Computed values

Compound, Symmetry, System, Method, Valence band maximum below the vacuum level [eV]
Ge₃As₂P, "C2/m, #12", "two-dimensional crystal, layer count 1", r2SCAN+rVV10, 5.68
NaGeBiTe₃, "P3m1, #156", "(112̄0) face, 6.5 Å thick film", DFT-r2SCAN, 4.83